The 99Ru Mössbauer spectrum of strontium ytterbium ruthenium oxide Sr2YbRuO6 (No. 14) was studied in r²SCAN, where its isomer shift against Ru metal (Ru) equals 0.08 mm/s, its quadrupole coupling (Ru) equals 0.05 mm/s, its field gradient Vzz (Ru) equals 0.65 ×10²¹ V/m² and its field gradient's asymmetry (Ru) equals 0.29.
Zr5Si3N (P63/mcm) was studied in r²SCAN, where its mean interband ε2 from 800 to 2500 nm equals 26.
Within r²SCAN, CuCeSrSeS2 (No. 63) is found to have a mean Bader charge (Sr) of 1.55 e, a mean Bader charge (Ce) of 1.82 e, a mean Bader charge (Cu) of 0.34 e, a mean Bader charge (Se) of -1.19 e and a mean Bader charge (S) of -1.27 e.
Within r2SCAN+rVV10, the cesium lutetium silver telluride CsLuAgTe3 (No. 63) is found to have a mean Bader charge (Cs) of 0.77 e, a mean Bader charge (Ag) of 0.01 e, a mean Bader charge (Lu) of 1.78 e and a mean Bader charge (Te) of -0.86 e.
RuTa2(P2O7)3 (P21/c) was studied in r²SCAN, where its distance to the next valence band equals 0.00 eV.
Sr3Zn4Sn4 intermetallic (No. 71) was studied in r²SCAN, where its states at Fermi level with spin-orbit coupling equals 0.26 per eV per atom.
Within r²SCAN, V2CrTe3Se (No. 8) is found to have a net moment of 1.1 μB/atom.
the lanthanum rhodium phosphide LaRh5P3 (No. 63) was studied in r²SCAN, where its electrons per atom (filled shells, La 5d) equals 2.0, its band centre from the Fermi level (filled shells, La 5d) equals -2.89 eV, its electrons per atom (filled shells, La 4f) equals 0.2, its band centre from the Fermi level (filled shells, La 4f) equals -1.83 eV, its electrons per atom (filled shells, Rh 4d) equals 8.3 and its band centre from the Fermi level (filled shells, Rh 4d) equals -3.07 eV.
Within r²SCAN, WCrRhIr intermetallic (No. 47) is found to have a permittivity at 633 nm (ε1) of 1.1 and a permittivity at 633 nm (ε2) of 41.
Within r2SCAN+U, the gallium tungsten molybdenum oxide GaWMoO6 (No. 7) is found to have an electrons per atom (filled shells, Ga 4s) of 0.5, a band centre from the valence band top (filled shells, Ga 4s) of -7.04 eV, an electrons per atom (filled shells, Ga 4p) of 0.7, a band centre from the valence band top (filled shells, Ga 4p) of -5.46 eV, an electrons per atom (filled shells, W 5d) of 3.2 and a band centre from the valence band top (filled shells, W 5d) of -4.51 eV.
RuRh3 (P4/mmm) was studied in r²SCAN, where its energy of formation equals 0.0 eV/atom.
Within r²SCAN, the strontium silver aluminum silicide SrAg2AlSi (No. 44) is found to have a mean Bader charge (Sr) of 1.39 e, a mean Bader charge (Ag) of -0.65 e, a mean Bader charge (Al) of 1.14 e and a mean Bader charge (Si) of -1.22 e.
CrFe intermetallic (No. 67) was studied in r²SCAN, where its absorption of a small sphere in water (400 to 700 nm) equals 9.2 μm²/μm³ and its absorption of a small sphere in water (700 to 1350 nm) equals 3.5 μm²/μm³.
Within r2SCAN shifted to the HSE06 gap, the strontium copper protactinium sulfide SrCuPaS4 (No. 11) is found to have a refractive index at long wavelengths of 3.00, an electronic permittivity of 9.00, a refractive index at 589 nm of 3.10, a birefringence at long wavelengths of 0.430, a birefringence at 589 nm of 0.476 and an onset of direct absorption at 1 per μm of 1.39 eV.
Within r²SCAN, Sr3Ga3Al2 intermetallic (No. 62) is found to have a mean Bader charge (Sr) of 1.29 e, a mean Bader charge (Ga) of -1.59 e and a mean Bader charge (Al) of 0.44 e.
Within r2SCAN+rVV10, Ac2GeBr2 (No. 166) is found to have a calculated band gap of 0.7 eV.